formula & symmetry & case & functional & remark & result \\
\hline
wurtzite GaN with Be on 8.33% of the cation sites and Si on 8.33% of the cation sites & - & stress-free, one quasi-random Ga40Be4Si4N48 cell, lowest unconstrained path found for polarization reversal in 48 formula units & PBEsol & not checked against measurements & barrier height for polarization switching 99.7 meV per formula unit \\
MoC & P-6m2 & vacancy-mediated migration of Pt, substitutional on the Mo site, paired with V_Mo & RPBE on r2SCAN geometries & not checked against measurements; activation energies built on it missed their lab check & migration barrier within the (001) plane 3.30 eV; upper bound on the 3D migration barrier 3.51 eV; highest saddle-point energy for solute jumps, relative to the most stable solute–vacancy pair 3.13 eV \\
rutile TiO2 & P4_2/mnm & Ru replacing Ti, spin-polarized, total moment 2 μB at charge state +2 and 3 μB at charge state +1 & r2SCAN & depends on the cell's size; from an extrapolated curve; such barriers missed their lab check, and real ones can be far lower & Eb (Marcus), electron capture, q = +2 1.00 eV \\
reactant complex of the gas-phase abstraction Ru(cymene)(tmm) + F → Ru(cyclo[C(C(CH3)2)CHCHC(CH3)CHCH])(tmm) + HF & - & doublet; cymene: p-cymene, tmm: trimethylenemethane & ωB97X-D3(BJ) & - & entropy change from the isolated reactants at 298 K and 1 bar -113.1 J/(mol K); ruthenium–fluorine interatomic distance for the additional bond joining the reactants 2.03 Å; MBO(Ru–F) for the additional bond between reactants 1 and 2 0.53; Hirshfeld partial charge summed over the first reactant's atoms 0.40 e; integrated spin density on the atoms of reactant 1 0.94 \\
hexagonal La2O3 & P-3m1 & Bi replacing La, spin-polarized, total moment 0 μB at charge state +2 and 1 μB at charge state +1 & HISS & one charge is never the lowest (negative U); this method missed its lab check & (+2/+1) level relative to the valence band maximum 2.41 eV; (+2/+1) level's depth below the conduction band minimum 3.48 eV \\
gaseous AlCl3(CO) & - & name: carbonyltrichloroaluminium & binary-encounter-Bethe (BEB) theory on G0W0 levels//ωB97X-D3(BJ) & not checked against measurements & electron ionization (EI) cross-section peak energy 71 eV \\
baddeleyite (ZrO2) & - & Nb replacing Zr neighboring La replacing Zr, charge +1, spin 1/2, about C1 symmetry, nucleus: Nb with 7 O at 1.87 to 2.30 Å, part of the defect, 4.65 Å from the atom with the most spin & PBEsol on HSE06 geometries & a lower, rearranged state exists & integrated spin magnetization in the atom's Voronoi volume 0.000 electrons \\
the sublimation Mo2Cl10(s) → Mo2Cl10(g) & - & molecular crystal, space group P21/c, 4 formula units per primitive cell & r2SCAN-D4//rev-vdW-DF2 & the same calculation in rev-vdW-DF2 missed its lab check on differences between like compounds; the crystal's electronic state is unsure & magnitude of the static lattice energy (vibrations neglected) 108.4 kJ/mol; molar enthalpy of sublimation at T = 298 K 103.8 kJ/mol; D4 dispersion contribution to the static sublimation energy 73.2 kJ/mol \\
solid Li4(C4F9O)4 (C4F9O has SMILES [O-]C(C(F)(F)F)(C(F)(F)F)C(F)(F)F) & - & molecular crystal, space group P21/c, 4 formula units per primitive cell & rev-vdW-DF2 & - & density 2.175 g/cm3; lattice repeat distance along the unique axis 11.075 Å \\
Si & Fd-3m & calcium interstitial at the extrinsic Frank partial, Burgers vector 1/3⟨111⟩, line along ⟨110⟩, fault plane (111), core structure: 5/7 ring, with every atom fourfold, one defect per 15.4 Å of line & HSE06 on r2SCAN geometries & not checked against measurements & thermodynamically stable defect charge state at the core, midgap Fermi level 2 e; equilibrium charge state q in the bulk for EF = E_VBM + Eg/2 2 e; (+2/+1) transition level above the bulk valence band maximum for the defect at the dislocation core 0.58 eV; charge transition level ε(+2/+1) in the bulk, relative to the VBM 0.92 eV \\
H2 adsorbed on Al-terminated RuAl(100) precovered with 14.9 Al per nm² & - & 1.07 nm² cell & RPBE//rev-vdW-DF2 & the same calculation in rev-vdW-DF2 missed its lab check on clean surfaces; the layer is metastable & adsorption energy (negative values indicate binding) 0.01 eV; shift in adsorption energy vs. the clean surface (positive if weaker) 0.01 eV \\
ZnS & P6_3mc & B4 structure, tensile axis ∥ [0001], uniaxial stress state & HSE06 on r2SCAN geometries & on a coarse k-mesh that may miss the band edges & bandgap at the r2SCAN peak stress 2.38 eV \\
H_i near the o-Hf0.5Zr0.5O2(100)/a-SiO2 interface & - & site 2.3 Å deep in the orthorhombic Hf0.5Zr0.5O2 from interface 1, bound to 1 O (charge +1) or to 1 Si (charge -1) & HSE06 & one site in one model; shallow levels aren't counted; its depth differs with its charge & stable charge state (EF at VBM of orthorhombic Hf0.5Zr0.5O2) 1 e; q_stable at EF = E_CBM of orthorhombic Hf0.5Zr0.5O2 -1 e \\
near-interface O interstitial in SiO2/Si(111) & - & 0.5 Å on the Si side of interface 2, coordinated by 2 Si at charge 0 and by 2 Si at charge -2 & HSE06 & one site in one model & net spin moment, q = 0 0.00 μB; d_min of the O atom (bond to Si, q = 0) 1.608 Å; net atomic charge on the O atom from IAO population analysis, charge state 0 -0.90 e \\
amorphous phase of In-Ga-Zn-O with 2:1:2 cation stoichiometry & - & Zn atom (bonded to 5 O at 2.01 to 2.16 Å), non-defective cell, melt-quench realization 5 & r2SCAN with semicore states & such values missed their lab check; a learned potential made the glass & ⁶⁷Zn quadrupole coupling constant (C_Q) 17.5 MHz \\
bond cleavage in CHNH* to yield CH* and NH* on the Si-terminated HfSi(210) slab (bulk cell with b < c < a) & - & - & rev-vdW-DF2 & - & dTS(C-N), breaking bond 1.99 Å; imaginary frequency of the transition state (magnitude, rigid slab) 561 cm⁻¹; q_ads(TS), net Bader charge -2.05 e; E_ZPE(TS) − E_ZPE(IS) -0.11 eV \\